Simulation summary

Ni2CuAl (R-3m)
functional: PBEsol
density of electronic states g(E) within roughly 0.4 eV on either side of the Fermi level: 1.040 states/eV per atom
highest spin magnetic moment among all atomic sites: 0.290 μB

RuZnCd5 (Immm, #71)
functional: PET-OMat-S (machine-learned potential)
Debye temperature from elastic wave velocities: 238.7 K